Within DFT (r2SCAN), rhombohedral Ba$_{2}$Mg$_{7}$ (R$\bar{3}$m) is found to have an unscreened Drude plasma energy of 3.00 eV, a minimum principal-axis bare plasma energy ħω_p,min of 2.62 eV, a ħω of the lowest plasmon of 9.22 eV, a Q$_{LSP}$ (−ε′/ε″) at 633 nm of 0.83, a solar absorptivity of the opaque material of 29 % and a VLT (10 nm film) of 31 %.

Within r²SCAN+U, NiCo2RhO6 (R3) is found to have a density of electronic states at ε$_{F}$ of 0.32 per eV per atom.

Within DFT (r2SCAN), orthorhombic La$_{3}$Cu$_{3}$Zn$_{8}$ (Immm) is found to have a mean Bader effective charge Q$_{B}$ of La of 1.36 e, a mean Bader effective charge Q$_{B}$ of Cu of -0.36 e and a mean Bader effective charge Q$_{B}$ of Zn of -0.38 e.

Within r²SCAN+rVV10, monoclinic YIn$_{2}$SnSe$_{4}$ (P2/m) is found to have a small-sphere absorption in water over the 400–700 nm range of 8.8 μm²/μm³ and a small-sphere absorption in water over the 700–1350 nm range of 6.2 μm²/μm³.

Within r²SCAN+rVV10, C10H8CoN2S2 (C2/c) is found to have a magnitude of C$_{Q}$(Co) of 40.3 MHz, a highest-frequency Co NQR line of 8.15 MHz, a principal component of the electric field gradient at the sulfur site of 18.0 ×10²¹ V/m², an asymmetry parameter of the electric field gradient at S of 0.22, a magnitude of C$_{Q}$(S) of 30.2 MHz and a highest-frequency S NQR line of 15.2 MHz.

hexagonal Zr$_{6}$Ti$_{4}$Al$_{3}$Sb$_{3}$ (P$\bar{6}$2m) was studied in DFT (r2SCAN), where its magnitude of the spin contribution to the titanium magnetic moment in the presence of SOC equals 0.38 μ_B.

Within DFT (r2SCAN), hexagonal YNi$_{3}$AuB (P6/mmm) is found to have an unscreened Drude plasma energy of 4.11 eV, a minimum principal-axis bare plasma energy ħω_p,min of 3.67 eV, a Q$_{LSP}$ (−ε′/ε″) at 633 nm of 0.31, a solar absorptivity of the opaque material of 39 %, a VLT (10 nm film) of 28 % and a hyperbolic bandwidth of 0.00 eV.

monoclinic tungsten dioxydifluoride (Cc) was studied in r²SCAN+rVV10 shifted to the HSE06 gap, where its direct absorption edge (α = 1 μm⁻¹) equals 5.23 eV, its calculated E$_{onset}$ − E$_{g}$ equals 1.37 eV, its direct absorption edge (α = 10 μm⁻¹) equals 5.28 eV, its direct-transition absorption coefficient α(589 nm) equals 0.00 per μm and its photovoltaic efficiency limit of a 0.5 μm film from direct optical transitions equals 0.0 %.

Within r²SCAN+rVV10, tetragonal BaSn$_{2}$Te$_{4}$ (I422) is found to have an interband part of Im ε(ω) at a photon energy of 0.5 eV of 8.6, an interband part of Im ε(ω) at a photon energy of 0.75 eV of 9.8, an interband part of Im ε(ω) at a photon energy of 1 eV of 7.1, an interband part of Im ε(ω) at a photon energy of 1.25 eV of 2.2, an interband part of Im ε(ω) at a photon energy of 1.5 eV of 3.5 and an interband part of Im ε(ω) at a photon energy of 2 eV of 12.

Within DFT (r2SCAN), tetragonal SrCoPdAs$_{2}$ (I$\bar{4}$m2) is found to have a mean atomic volume of 19.7 Å³ per atom.

rhombohedral Ca$_{2}$MgPt$_{3}$ (R$\bar{3}$m) was studied in DFT (r2SCAN), where its mean atomic volume equals 19.1 Å³ per atom.

Within DFT (r2SCAN), orthorhombic KGdBeS$_{3}$ (Cmcm) is found to have an E$_{hull}$ of 69 meV per atom, an E$_{coh}$ per atom of 4.69 eV atom⁻¹ and a density of 3.48 g/cm³.

Within DFT (r2SCAN), monoclinic ZrAu$_{9}$ (C2/m) is found to have a Zr 4d electron count per atom (filled states) of 3.1, a normalized first moment of the occupied Zr 4d projected density of states about E$_{F}$ of -3.23 eV, an Au 5d electron count per atom (filled states) of 9.7 and a normalized first moment of the occupied Au 5d projected density of states about E$_{F}$ of -4.55 eV.

orthorhombic Mg$_{2}$Cu$_{3}$ (Cmce) was studied in DFT (r2SCAN), where its unscreened Drude plasma energy equals 6.82 eV, its minimum principal-axis bare plasma energy ħω_p,min equals 5.80 eV, its ħω of the lowest plasmon equals 11.05 eV, its Q$_{LSP}$ (−ε′/ε″) at 633 nm equals 2.4, its solar absorptivity of the opaque material equals 19 % and its VLT (10 nm film) equals 39 %.

tetragonal Ag$_{2}$MnGeS$_{4}$ (I$\bar{4}$) was studied in DFT (r2SCAN), where its mean atomic volume equals 22.1 Å³ per atom.

Within r²SCAN+rVV10, monoclinic Sr$_{4}$Bi$_{2}$O (P2$_{1}$/m) is found to have an elastic stiffness constant C$_{44}$ of 20.5 GPa, an elastic stiffness constant C$_{55}$ of 21.9 GPa, an elastic stiffness constant C$_{66}$ of 13.5 GPa, an elastic stiffness constant C$_{15}$ of -17.9 GPa, an elastic stiffness constant C$_{25}$ of 0.5 GPa and an elastic stiffness constant C$_{35}$ of 1.9 GPa.

Within DFT (r2SCAN), Mn3AuN (#221) is found to have an interband part of Im ε(ω) at a photon energy of 3 eV of 14 and an interband part of Im ε(ω) at a photon energy of 5 eV of 9.3.

V12Ga3Sb (Pmmm) was studied in DFT (r2SCAN), where its density of electronic states at ε$_{F}$ equals 0.97 per eV per atom.

Within DFT (r2SCAN), orthorhombic BaZnGa (Imm2) (remark: metallic, and in good metals electrons carry most of the heat) is found to have a Wiedemann–Franz electronic thermal conductivity at 300 K of 6.8 W m⁻¹ K⁻¹, a Pugh's ratio B/G of 2.01, a compressional wave velocity of 2.99 km/s, a transverse sound velocity of 1.64 km/s, a mean acoustic wave velocity of 1.83 km/s, a θ$_{D}$ of 183 K and a minimum lattice contribution to the thermal conductivity of 0.39 W m⁻¹ K⁻¹.

Within DFT (r2SCAN), trigonal Rb$_{3}$AcNp$_{2}$O$_{9}$ (P$\bar{3}$m1) is found to have a magnitude of the spin contribution to the neptunium magnetic moment in the presence of SOC of 0.97 μ_B.

rhombohedral RuPd$_{2}$Pt$_{2}$ (R$\bar{3}$m) was studied in DFT (r2SCAN), where its interband part of Im ε(ω) at a photon energy of 0.5 eV equals 191, its interband part of Im ε(ω) at a photon energy of 0.75 eV equals 143, its interband part of Im ε(ω) at a photon energy of 1 eV equals 80, its interband part of Im ε(ω) at a photon energy of 1.25 eV equals 53, its interband part of Im ε(ω) at a photon energy of 1.5 eV equals 39 and its interband part of Im ε(ω) at a photon energy of 2 eV equals 23.

triclinic C$_{16}$H$_{13}$ClFN$_{3}$O$_{2}$S (P$\bar{1}$) was studied in r²SCAN+rVV10 shifted to the HSE06 gap, where its calculated E$_{onset}$ − E$_{g}$ equals 0.22 eV, its direct absorption edge (α = 10 μm⁻¹) equals 2.97 eV, its direct-transition absorption coefficient α(589 nm) equals 0.00 per μm and its photovoltaic efficiency limit of a 0.5 μm film from direct optical transitions equals 7.4 %.

tetragonal Pd$_{3}$Ge (I4/mcm) was studied in DFT (r2SCAN), where its free-carrier plasma frequency equals 2.21 eV, its rms Fermi velocity ⟨v_F²⟩^(1/2) equals 4.14 ×10⁵ m/s, its ρ$_{0λ}$ product equals 46.4 ×10⁻¹⁶ Ω m², its minimum plasma energy ħω_p equals 2.08 eV, its ħω_p (max) equals 2.27 eV and its product of resistivity and electron mean free path along the most favourable axis equals 41.5 ×10⁻¹⁶ Ω m².

monoclinic Na$_{3}$NpO$_{4}$(OH)$_{2}$·6H$_{2}$O (C2/c) was studied in r²SCAN+rVV10, where its Np 6d electron count per atom (filled states) equals 1.8, its centre of gravity of the occupied Np 6d states with respect to the top of the valence band equals -2.97 eV, its Np 5f electron count per atom (filled states) equals 3.6, its centre of gravity of the occupied Np 5f states with respect to the top of the valence band equals -1.59 eV, its O 2p electron count per atom (filled states) equals 4.9 and its centre of gravity of the occupied O 2p states with respect to the top of the valence band equals -2.70 eV.